DFT results

DFT (PBEsol) run on Ca2PtO4 (space group Pbam), S dopant on an O site (next to 2 Pt), 1 out of 16 finished: energy of substitution = 1.64 eV
r2SCAN meta-GGA run on Co3RuNi2Ga6 (space group I4mm) (remark: doubtful: it includes the strain energy of another functional's geometry) finished: E_f = -0.29 eV atom⁻¹